Simulation summary

Q: What does rev-vdW-DF2//r²SCAN+rVV10 give for the reaction Sc* + 3 F* + 2 iPrOH(g) → Sc vacancy + ScF(OiPr)2(g) + 2 HF(g) at a top Sc atom (originally bonded to 5 F) on fivefold site of ScF3(100) (1.62 nm² supercell) (remark: r2SCAN+rVV10 missed its lab check on which materials etch; includes a rearrangement of the surface; the vacancy's form may be peculiar to r2SCAN+rVV10)?
A: The ΔE_rxn per atom removed (overall reaction) is 6.01 eV.

Q: What does RPBE//r²SCAN+rVV10 give for the reaction Zr* + 4 F* + PMe3(g) → Zr vacancy + ZrF4(PMe3)(g) at a top Zr atom (originally bonded to 6 F; already out on the surface, 6.4 Å from its lattice site) on fluorinated m-ZrO2(-111), F areal density 18.0 × 10¹⁴ cm⁻² (reconstructed surface, 1.33 nm² cell) (remark: not checked against measurements; the surface has many rebuilt forms, and lower ones may exist; the surface is metastable, as it has a lower form)?
A: The ΔE_rxn per atom removed (overall reaction) is 0.39 eV.

Task: estimate the RPBE//r²SCAN+rVV10 result for the reaction Al* + 3 F* + 2 H2O(g) → AlF(OH)2(g) + 2 HF(g) at the added Al atom (originally bonded to 5 F) on α-AlF3(01-12) with a single AlF3 ad-unit (1.92 nm² supercell) (remark: r2SCAN+rVV10 missed its lab check on which materials etch).
Answer: ΔE_rxn per atom removed (overall reaction) 2.77 eV